Task: estimate the r²SCAN ΔSCF on r²SCAN+rVV10 geometries result for a C atom (in C4H10Al; bonded to 3 H and C; one of 2 alike) of reacted AlEt3 (split into C4H10Al (on O) and C2H5 (on Si)) on surface of dried amorphous SiO₂, with exposed Si atoms under strain and 1.4 free OH per square nanometre (0.69 nm⁻² coverage) (remark: not checked against measurements; one small patch, and a learned potential made the glass; the surface is metastable, as it has a lower form; other products may be lower).
Answer: C 1s core-level shift with respect to C bound to 3 H and one C in gas-phase triethylaluminum -0.26 eV, initial-state part of the C 1s shift (relative to C bonded to 3 H and C in gaseous AlEt3) 0.41 eV and final-state (screening) part of the C 1s shift (relative to C bonded to 3 H and C in gaseous AlEt3) -0.67 eV